Simulation summary

HSE06-D3(BJ)//r2SCAN+rVV10 gives the etch step *Al + *OH + HF(g) → *Al-F + H2O(g) (HF turning OH into H2O) on hydroxylated α-Al₂O₃(0001) slab bearing 15.3 bridge-bonded OH per nm² (A = 1.37 nm² per surface cell) (remark: not checked against measurements; a lower path may exist) an activation barrier relative to the adsorbed state of 1.95 eV, an energy of the transition state relative to the isolated reactants of 1.06 eV and an activation energy of the reverse reaction, measured from the adsorbed products of 2.22 eV. ωB97M-V//r2SCAN+rVV10 gives the reaction CH3* → CH2* + H* (decomposition of an adsorbed fragment; the group's H moves to a surface C atom that is bonded to its site) at two bonded surface atoms (Si-CH3 and bare C) on 4H-SiC(112̄0) with all other sites capped by H (lateral cell area of 1.07 nm²) (remark: r2SCAN+rVV10 missed its lab check on barriers) an activation energy E_a of 2.02 eV and an activation energy for the back reaction of 2.05 eV. r2SCAN+rVV10 predicts that the reaction P(SiH3)3(g) → P(SiH3)2* + SiH3* (dissociative adsorption) at two bonded surface atoms (bare Si and bare Si) on Si(110) with H termination away from the reaction site (lateral cell area of 1.25 nm²) (remark: this method missed its lab check on barriers) has an activation barrier relative to the adsorbed state of 0.10 eV, an apparent activation energy (TS relative to the separated reactants) of -1.07 eV and an activation energy for the back reaction of 1.12 eV. r2SCAN+rVV10 gives the reaction GeH4(g) → GeH3* + H* (dissociative adsorption; GeH3 goes to the Si atom and H to the Ge atom) at two bonded surface atoms (bare Si and bare Ge) on Si(110) with H termination away from the reaction site (lateral cell area of 1.25 nm²) (remark: this method missed its lab check on barriers; a lower path may exist; one fragment hasn't reached its own site) an activation barrier relative to the adsorbed state of 0.58 eV, an apparent activation energy (TS relative to the separated reactants) of 0.20 eV and a max(E_j − E_i) over all states i and later states j of the reaction path of 0.58 eV. RPBE//r2SCAN+rVV10 gives the etch step *CuCl + *Cl → CuCl2(g) (the Cu is an adatom, and takes Cl from the terrace) on Cu(100) with 3.9 Cl per nm² on its terrace (1.01 nm² cell) (remark: not checked against measurements; a higher saddle may lie on the way) an energy barrier of 0.08 eV and an activation energy of the reverse reaction, measured from the adsorbed products of 0.36 eV. rev-vdW-DF2//r2SCAN+rVV10 gives the reaction benzotriazole → C6H4N3* + H* (by C-H scission) on bare Ru(0001) slab (slab cell with a surface area of 1.01 nm²) (remark: r2SCAN+rVV10 missed its lab check on barriers) an activation energy from the adsorbed state of 0.93 eV and an apparent barrier (transition state vs. separated reactants) of -1.79 eV. ωB97M-V//r2SCAN+rVV10 with a CCSD(T) cluster correction predicts that the reaction N-SiCl3* + NH3 → N-SiCl2(NH2)* + HCl (co-reactant's ligand exchange; following N-H* + SiCl4 → N-SiCl3* + HCl; the grafted Si is bonded to one NH of the surface) on (0001) surface of β-Si₃N₄ covered by 6.0 NH₂ and 6.0 NH per nm² (lateral cell area of 1.50 nm²) (remark: r2SCAN+rVV10 missed its lab check on barriers) has an activation barrier relative to the adsorbed state of 0.65 eV, an apparent activation energy (TS relative to the separated reactants) of 0.33 eV, a reverse reaction barrier relative to the adsorbed product state of 1.04 eV and a maximum uphill energy along the full pathway through desorption, from any state to any later one of 0.96 eV. ωB97M-V//r2SCAN+rVV10 predicts that the reaction AlCl3(g) + H* → AlCl2* + HCl(g) (exchange with a surface group; the molecule's Cl atom bonds to the surface group's H atom, and the rest of the molecule stays on the surface) at a surface Al atom on AlN(0001) with adsorbed H (H adatoms at 0.75 per surface atom, 1.00 nm² cell) (remark: not checked against measurements; a higher saddle may lie on the way; a lower path may exist; the barrier may be largely the molecule's release from another site) has an activation barrier relative to the adsorbed state of 3.21 eV, an apparent activation energy (TS relative to the separated reactants) of 0.07 eV and a reverse reaction barrier relative to the adsorbed product state of 0.72 eV. r2SCAN+rVV10 gives the reaction MoCl5 → MoCl4* + Cl* at a full inhibitor layer of acetone (bound by acetone → C3H5O* + ½ H2; 4.6 per nm²) on bare Mo(110) slab (slab cell with a surface area of 1.54 nm²) (remark: not checked against measurements; from a constrained structure, not a true saddle; the adsorbed precursor is ionized, so this holds only at about one per cell; the inhibitors move aside, over an unknown barrier) an activation energy from the adsorbed state of 0.38 eV. r2SCAN+rVV10 gives the etch step (*O)3GeF + HF(g) + H2O(g) → (*O)2GeF2 + *OH + H2O(g) (HF breaking the Ge-O back bond, with H2O as the proton's relay; Ge in place of the reacting Si atom) on α-cristobalite SiO₂(101) at a single-silanol coverage of 4.9 groups/nm² (1.63 nm² slab model) (remark: this method missed its lab check on barriers; a barrierless path may exist; a higher saddle may lie on the way; a lower path may exist; the saddle covers only a later part of the step) an activation barrier relative to the adsorbed reactants of 0.91 eV and an E(TS) − E(separated reactants) of -0.51 eV. HSE06-D3(BJ)//r2SCAN+rVV10 predicts that the reaction C3H9OSi* + H* → C3H10OSi at a full inhibitor layer of (diethylamino)trimethylsilane (bound by SiMe3(NEt2) + H* → SiC3H9* + C4H11N; 2.5 per nm²) on amorphous HfO2 with 6.7 OH per nm² (1.19 nm² cell) (remark: r2SCAN+rVV10 missed its lab check on layers' densities and losses; one patch of a glass that a learned potential made) has a reaction barrier of 1.25 eV, a ΔE_r (products adsorbed on the surface) of 1.13 eV, an overall reaction energy to the desorbed, non-interacting products of 2.10 eV and a ΔE_des (gaseous product) of 0.97 eV. r2SCAN+rVV10 predicts that the reaction SiH3CH3(g) → SiH2CH3* + H* (dissociative adsorption) at the two atoms of one dimer (bare Si and bare Si) on clean Si(001)-(2×1) with one subsurface Sn atom just below the reaction site (lateral cell area of 2.36 nm²) (remark: this method missed its lab check on barriers) has an activation barrier relative to the adsorbed state of 0.28 eV, an apparent activation energy (TS relative to the separated reactants) of -0.32 eV, an activation energy for the back reaction of 2.02 eV and a max(E_j − E_i) over all states i and later states j of the reaction path of 0.28 eV.